First-principles data

MACE-MPA-0 (machine-learned potential) run on CaZn4Al2 (I4/mmm) finished: formation energy = -0.15 eV per atom
rMS-RPBEl run on Al5N4P (I-4m2), neutral Al vacancy (site 3 of 3), 50-atom cell finished: density of states within about 0.4 eV of the Fermi level = 0.150 states/eV per atom